crystal	system	functional	average net Bader charge on each adsorbate at 4.7 nm^-2 [e]	eΦ at an adsorbate coverage of 5.6 per nm² [eV]	average net Bader charge on each adsorbate at 5.6 nm^-2 [e]
an adlayer of TiCp on N/Ti-terminated TiN(100)	1.07 nm² cell	rev-vdW-DF2	0.25	3.92	0.25